Calculated properties

A Si vacancy defect neighboring substitutional C on the Si site (Vac_Si–C_Si) in α-quartz silica (charge state -4, C1 symmetry) was studied in PBEsol at r2SCAN's lattice (remark: the structure may be metastable in r2SCAN), where its bond length C-O (the shortest at the defect) equals 1.209 Å.